We ran LAK ΔSCF on r2SCAN geometries on a W atom (bonded to 10 W at 2.64 to 3.15 Å and 1 Hf at 3.18 Å; 3.8 Å from the defect's centre; in the electrode's outer plane) at C on O's site (1.4 Å outside the electrode's outer plane) in a stack of m-HfO2(010) between W(110) electrodes (remark: atoms' shifts narrowly missed their lab check; one small model of the interface; atoms move off their sites) and found that its W 4f binding energy shift with respect to the same atom without the defect is -0.51 eV.